| compound | symmetry | functional | result |
|---|---|---|---|
| thallium vanadium oxide TlV₄O₁₀ | P1̄ | r2SCAN+U | elastic constant C44 22.3 GPa; elastic constant C55 17.0 GPa; elastic constant C66 52.0 GPa; elastic constant C14 1.5 GPa; elastic constant C15 3.4 GPa; elastic constant C16 -8.6 GPa |
| calcium iron silicide CaFe₂Si₃ | Cmcm | r²SCAN | DOS at the Fermi level 0.24 per eV per atom |